DFT results

We ran r²SCAN on a neutral vacancy on the As sublattice (V_As) (next to 4 B) in Ga2AlB2As5 (#160) (30-atom cell) and found that its M_tot per cell is 1 μB and its largest local magnetic moment (spin contribution) is 0.339 μB.
When Na on the Cd site (Na_Cd) in Cu2CdGeSSe3 (#1) (1 in 5) is calculated with SOGGA (remark: doubtful: it includes the strain energy of another functional's geometry), the substitution energy E_sub is -0.43 eV.
When Ta3W3Mo2 (#2) is calculated with BEEF-vdW, the DOS near E_F (about ±0.4 eV) is 0.539 states/eV per atom.
When LuInSe2 (#8) is calculated with PET-OMAD-S (machine-learned potential), the mean atomic volume is 26.1 Å3/atom.
We ran r2SCAN+D3(BJ) on InGa3Te3Se (P3m1) and found that its lattice parameter a is 4.059 angstrom and its lattice parameter c is 17.08 angstrom.
When Mg3Ag2Ga9 (C2/m) is calculated with MACE-MPA-0 (machine-learned potential), the E_f is -0.09 eV atom⁻¹.
When KRb3AuBr2Cl (#6) is calculated with rVV10 (remark: doubtful: it includes the strain energy of another functional's geometry), the mixing enthalpy with respect to P2/m Rb4AuBr2Cl and P2/m K4AuBr2Cl is 4.301 meV/atom.
When Li on the Pd site (Li_Pd) in Ba4Pd3 (#220) (1 in 12) is calculated with r²SCAN (remark: doubtful), the substitution energy E_sub is 1.62 eV.
When YNi4ZnSn2 (11-20) (#166) (10.5 Å film) is calculated with r2SCAN+rVV10, the WF is 4.45 eV.
When VAu3 (0001) (#194) (4.6 Å film) is calculated with PBEsol+SOC (remark: not the ground state; doubtful: it includes the strain energy of another functional's geometry), the surface energy σ is 1.28 J/m².
We ran r²SCAN on a neutral vacancy on the P sublattice (V_P) in Ac2PH2Br (#164) (24-atom cell, from the pure elements) and found that its formation enthalpy is 4.53 eV.
When Hf3Zr2Ti2N7 (001) (#12) (13.9 Å film) is calculated with HSE06, the calculated energy band gap is 0.00 eV.
We ran rVV10 on a neutral Se vacancy (next to 3 Bi) in Ba2Bi2Se5 (P-3m1) (36-atom cell, from the pure elements) and found that its formation enthalpy is 1.97 eV.
We ran r²SCAN on a neutral vacancy on the Sn sublattice (V_Sn) in AgAuSn (#216) (24-atom cell) and found that its DOS near E_F (about ±0.4 eV) is 0.402 states/eV per atom.
When Sr3Sn5 (#63) is calculated with HSE06, the E_f is -0.58 eV atom⁻¹.
When ordered BaTe0.25Se0.75 (#229) is calculated with PBEsol (remark: doubtful: the cell and its end members may not have kept one structure), the mixing enthalpy with respect to Pm-3m BaTe and Pm-3m BaSe is 26.67 meV/atom.
We ran PBEsol on Cd on the In site (Cd_In) (next to 10 In and 2 Y) in YIn7 (#225) (1 in 28) and found that its substitution energy E_sub is 0.12 eV.
We ran HSE06 on Hf3TiMo2C4N2 (C2) and found that its DOS near E_F (about ±0.4 eV) is 0.258 states/eV per atom.
We ran PBEsol on Ag on the Bi site (Ag_Bi) in Sc5SnBi4 (#87) (1 in 12) and found that its DOS near E_F (about ±0.4 eV) is 0.382 states/eV per atom.
We ran PBEsol on Ti3RhZn2 (#99) and found that its frequency of the lowest Γ-point optical mode (negative values denote imaginary frequencies) is 125.4 1/cm.
We ran PBEsol on Cu2Al2S3Te (C2) and found that its calculated largest gap near E_F is 1.135 eV and its calculated ε(lowest unoccupied) − ε(highest occupied) is 1.135 eV.
We ran PBEsol on Al on the Si site (Al_Si) (next to 1 C) in Ge3SiC (#8) (25% Al) and found that its DOS near E_F (about ±0.4 eV) is 0.102 states/eV per atom.
When ordered Cd0.8Zn0.2Te (010) (#8) (6.8 Å film) is calculated with r²SCAN, the EA is 3.54 eV.
When PtAgGa2 (Pmc21) is calculated with optPBE-vdW, the E_f is -0.32 eV atom⁻¹.